First-principles data

rhombohedral Ti6Sr7GeO21 (R-3) was studied in r²SCAN, where its calculated band gap equals 2.4 eV. rhombohedral Mg2Ca3Sb2Te2 (R-3m) was studied in HSE06, where its calculated band gap equals 1.8 eV. cubic thallium tantalum selenide (Tl3TaSe4) (I-43m) was studied in DD-r²SCANH with spin-orbit coupling, where its calculated band gap equals 2.7 eV. brownmillerite Sr2In2O5 (Ima2) was studied in r²SCAN, where its calculated band gap equals 1.5 eV. Within HSE06, tetragonal MgBiSbO6 (P42nm) is found to have a calculated band gap of 1.8 eV. orthorhombic Pd3Te2 (Cmcm) was studied in r²SCAN, where its calculated band gap equals 0.0 eV. Within HSE06, CsInSiO4 (Imm2) is found to have a calculated band gap of 4.5 eV. orthorhombic SnCa2Se3 (Imm2) (start: r²SCAN) was studied in GW (G0W0@r²SCAN), where its calculated band gap equals 2.0 eV. RbCaBi2O6 (Pmc21) was studied in r²SCAN, where its calculated band gap equals 0.0 eV. orthorhombic In2ZnTe2O10 (Pbcn) was studied in HSE06+D3, where its calculated band gap equals 2.8 eV. monoclinic WSn2O5 (C2/m) was studied in r²SCAN+rVV10, where its calculated band gap equals 2.3 eV. BOF (Pca21) was studied in DD-r²SCANH, where its calculated band gap equals 14.6 eV. Within HSE06, monoclinic ordered Cs0.25K0.75Se (C2) is found to have a calculated band gap of 2.6 eV. monoclinic CuLaS2 (P21/c) was studied in HSE06, where its calculated band gap equals 2.2 eV. monoclinic SnPdF8 (C2/m) was studied in HSE06, where its calculated band gap equals 2.8 eV. trigonal Cu2CaS2 (P-3m1) was studied in DD-r²SCANH with spin-orbit coupling, where its calculated band gap equals 2.6 eV.